GGA-PBEsol run on Mn5Pb2Al (I4/mmm) (remark: without LO-TO splitting) finished: ω_max(Γ) = 306 cm-1
rVV10 run on PSiF₇ (P1̄) (remark: without LO-TO splitting) finished: ω_max(Γ) = 899 cm-1
PET-OMat-S (machine-learned potential) run on BaCo₂Sn₂ intermetallic (I4/mmm) (remark: without LO-TO splitting) finished: ω_max(Γ) = 227 cm-1
EAM (force field) run on FeCo4Pd (P3m1) (remark: without LO-TO splitting) finished: ω_max(Γ) = 306 cm-1